Simulation summary

r2SCAN run on O₁₆TeZr₇ (P1, No. 1) finished: crystallographic density Dx = 6.08 g/cm³, cohesive energy = 7.01 eV per atom
r2SCAN run on Mg₃Sc (Pm-3m, No. 221) finished: crystallographic density Dx = 2.15 g/cm³, energy relative to competing phases = -3 meV per atom, cohesive energy = 2.32 eV per atom, electronic density of states at the Fermi level N(EF) = 0.82 per eV per atom
r2SCAN run on Ga₂IrLi (Fm-3m, No. 225) finished: crystallographic density Dx = 10.27 g/cm³, energy relative to competing phases = -9 meV per atom, cohesive energy = 4.13 eV per atom, electronic density of states at the Fermi level N(EF) = 0.36 per eV per atom
r2SCAN run on Al₃KO₅ (P2₁2₁2₁, No. 19) finished: crystallographic density Dx = 2.79 g/cm³, energy relative to competing phases = 31 meV per atom, cohesive energy = 5.93 eV per atom
r2SCAN run on ordered CdTe₀.₇₅Se₀.₂₅ (Pmn2₁, No. 31) finished: crystallographic density Dx = 5.65 g/cm³, energy relative to competing phases = 7 meV per atom, cohesive energy = 2.31 eV per atom
r²SCAN+U run on Ba4Fe3Ti(SO4)8 (P-1) finished: crystallographic density Dx = 3.84 g/cm³, energy relative to competing phases = 56 meV per atom
r2SCAN run on BiGa₂Mg₃Pd₆ (I4/mmm, No. 139) finished: crystallographic density Dx = 8.83 g/cm³, cohesive energy = 3.75 eV per atom, electronic density of states at the Fermi level N(EF) = 0.419 per eV per atom
r²SCAN+rVV10 run on O₂₀Sr₅Ta₆ (P-1, No. 2) finished: crystallographic density Dx = 7.19 g/cm³, energy relative to competing phases = 18 meV per atom, cohesive energy = 7.11 eV per atom
r²SCAN+rVV10 run on Ni₂Se₂Ta (Pnma, No. 62) finished: crystallographic density Dx = 8.85 g/cm³, energy relative to competing phases = 17 meV per atom, cohesive energy = 5.28 eV per atom, electronic density of states at the Fermi level N(EF) = 0.55 per eV per atom
r²SCAN+rVV10 run on ordered Rb₂Se₀.₅S₂.₅ (Pmc2₁, No. 26) finished: crystallographic density Dx = 3.23 g/cm³, energy relative to competing phases = -2 meV per atom, cohesive energy = 3.12 eV per atom
r²SCAN+rVV10 run on Cd₁₄GeTe₁₆ (I-42m, No. 121) finished: crystallographic density Dx = 5.72 g/cm³, energy relative to competing phases = 7 meV per atom, cohesive energy = 2.49 eV per atom
r2SCAN run on PbZn7Al16O32 (P-43m) finished: crystallographic density Dx = 4.91 g/cm³, cohesive energy = 5.71 eV per atom